[DFT (PBE)] D022 TiAl3 (I4/mmm): density of states N(E) averaged over approximately EF ± 0.2 eV = 0.436 states/eV per atom, Fermi-surface average of vF = 4.607 10⁵ m/s
[PET-OMAD-S (machine-learned potential)] NiAs-type palladium monoantimonide (remark: without LO-TO splitting): highest-frequency Γ mode without LO–TO splitting = 198 cm^-1
[PBE+D3(BJ)] AlBNP (R3m), +4.5% shear strain between [1-100] and [0001]: Voigt–Reuss–Hill shear modulus = 119.0 GPa, Young's modulus (Voigt–Reuss–Hill average) = 290.0 GPa, strain energy Es = 5.847 meV atom⁻¹, shear stress τ = 3.592 GPa, VRH Poisson's ratio = 0.218
[DFT (PBEsol)] ZnTe (F-43m), -1.2% biaxial strain in the (001) plane: directionally averaged hole effective mass (harmonic mean) = 0.185 m₀, Voigt–Reuss–Hill shear modulus = 24.14 GPa, Young's modulus (Voigt–Reuss–Hill average) = 63.12 GPa, strain energy Es = 2.304 meV atom⁻¹, VRH Poisson's ratio = 0.307 [measured: unstrained ZnTe (F-43m): hole mass 0.68 m_e, shear modulus 23 GPa (polycrystal, 298 K), Young's modulus 60 GPa (polycrystal, 298 K), Poisson's ratio 0.3]